When a Cl-on-O substitution in pyrite-type MgO₂ (in equilibrium with the phases into which the crystal would decompose) is calculated with r2SCAN with HSE06 band edges, the defect formation energy at mid-gap is 3.62 eV.